{"compound": "K9Ta10O30", "space_group": "P-1", "method": "r²SCAN", "ρ_calc [g/cm³]": 6.94, "energy above the lowest-energy combination of other phases [meV/atom]": 28, "E_coh [eV atom⁻¹]": 6.41, "density of states at the Fermi energy [per eV per atom]": 0.28}
{"compound": "ZrRhSb", "space_group": "F4̄3m, #216", "system": "(1 1 0) slab", "method": "r²SCAN+rVV10", "surface energy per unit area [J/m2]": 1.94}